HSE06 gives TiVF6 (Fm-3m) a magnetization M of 0.00 Bohr magnetons per atom.
r2SCAN predicts that tetragonal As1 Ba1 Be1 H1 (P4/nmm) has a magnetization M of 0.00 Bohr magnetons per atom.
r2SCAN gives orthorhombic Ca2 Co1 Fe1 O5 (Pmc2$_1$) a ΔH$_f$ of -2.26 eV per atom.
PBE gives half-Heusler HfIrAs an average volume per atom of 19.3 Å^3/atom.